1. CdSb₂Se₄ (space group No. 166): r2SCAN+rVV10 static k value 73.1
2. PdRuAs₂S₂ (space group No. 4): r2SCAN+rVV10 static k value 31.6
3. CsClF₂ (space group No. 194): HSE06 static k value 7.0
4. LaB₃O₆ (space group No. 15): r2SCAN+rVV10 static k value 8.7